vdW-DF3-opt2 gives TiS [P$\bar{6}$m2] a density of states within about 0.2 eV of the Fermi level of 0.192 states/eV per atom and a mean Fermi velocity of 2.231 10⁵ m/s.

PBEsol+DMFT predicts that HfTaV2C4 [C2/m] (+1.5% uniaxial strain along [100]) has a largest lasting moment of a d shell in the paramagnet of 0.189 μB, a largest instantaneous moment of a d shell of 1.747 μB and a mass enhancement of the quasiparticles of 1.185.